crystal  symmetry  functional  remark  mixing energy relative to RbI and RbBr in the Fm-3m structure [meV atom⁻¹]
Rb4IBr3  Pm-3m  HSEsol  doubtful: it includes the strain energy of another functional's geometry  14.11